## NpAcO5 in Immm, no. 71
r²SCAN results
magnetization M: 0.0 μB/atom

## CrCoAlB2 in Amm2
r²SCAN results
magnetization M: 0.0 μB/atom

## Na3LiMn2O6 in C2/m
r2SCAN+U results
magnetization M: 0.0 μB/atom

## C14H10Cl4Fe2N8 in P21/c, no. 14
r2SCAN+rVV10 results
magnetization M: 0.0 μB/atom

## NpTl3F7 in Cm, no. 8
r²SCAN results
magnetization M: 0.0 μB/atom

## RuSbO4 in I41md
r²SCAN results
magnetization M: 0.0 μB/atom

## URbBr4 in C2/c, no. 15
r2SCAN+U results
magnetization M: 0.5 μB/atom

## PtLi5O4 in P-1, no. 2
r²SCAN results
magnetization M: 0.0 μB/atom